Computed values

1. addition Nb((CH3)3CN)(N(CH3)2)3(g) + BCl3(g) → Nb(BCl2NC(CH3)3)(N(CH3)2)3Cl(g): ωB97X-D3(BJ) entropy of the singlet transition state for step 1 of 2 relative to the separated reactants at 298 K and 1 bar -185.7 J/(mol K), ZPE contribution to ΔH‡ referenced to infinitely separated reactants (singlet channel, step 1 of 2) 4.0 kJ mol⁻¹
2. monoclinic gallia, Ga monovacancy paired with a Ca dopant on a Ga site, on Ga bonded to 4 O at 1.84 Å on average and Ga bonded to 6 O at 2.00 Å on average, magnetization 1 μB per cell at charge -1 and 0 μB per cell at charge -2: DD-r2SCAN + one-dimensional multiphonon theory with HSE06 coupling (remark: one charge is never the lowest (negative U); the carrier changes its orbital on the way; the host also self-traps holes; from an extrapolated curve; such values missed their lab check badly, and real capture can be far faster) direct non-radiative multiphonon capture cross-section for holes at 300 K, defect initially in charge state -2 3.4e-15 cm²